Computed values

| Formula | Symmetry | Case | Functional | Result | measured |
|---|---|---|---|---|---|
| Ni2AsBr | P-6m2 | - | WC | mean atomic volume 15.5 Å³ per atom | - |
| TaWC | No. 156 | - | r2SCAN meta-GGA | mean atomic volume 13.1 Å³ per atom | - |
| In$_2$GaTe$_2$Se | No. 71 | +3% uniaxial strain along [010] | r2SCAN meta-GGA | longest Ga–X distance (X = first-shell neighbor) 3.146 Å; average lateral strain -0.634 % | - |
| HfGeO4 | Cmmm | - | GW (G₀W₀@PBEsol) | calculated energy band gap 3.37 eV | - |
| Co$_3$Ni$_3$Cu$_2$ | No. 25 | +1% biaxial strain in the (100) plane | EAM (force field) | mean atomic volume 11.4 Å³ per atom | - |
| Mn$_2$Fe$_2$PtNi$_5$ | No. 99 | +1% uniaxial strain along [001] | DFT (PBEsol) | calculated energy band gap 0.00 eV | - |
| YAg | No. 63 | - | TPSS | calculated energy band gap 0.00 eV | YAg (B2 (CsCl type), Pm-3m): band gap 0 eV (a metal, no gap) |
| beta-Ge3N4 | P63/m | +0.5% biaxial strain in the (0001) plane | DFT (PBEsol) | cell length a 8.134 Å; c 3.091 Å; density 5.137 g/cc; average nearest-neighbor distance 1.850 Å; minimum first-shell coordination distance d$_{min}$ of N 1.850 Å; longest N–X distance (X = first-shell neighbor) 1.865 Å | unstrained Ge3N4 (rhombohedral, R-3): density 5.25 g/cm³ (pycnometry); unstrained Ge3N4 (β, P63/m): a = 8.028, c = 3.077 Å |